Calculations on GaSbO4 [I41md] with r²SCANh yield a calculated E_gap of 2.8 eV.
Calculations on TlI [Cmcm] with r²SCANh yield a calculated E_gap of 3.0 eV. In the lab, it shows a band gap of 2.8 eV.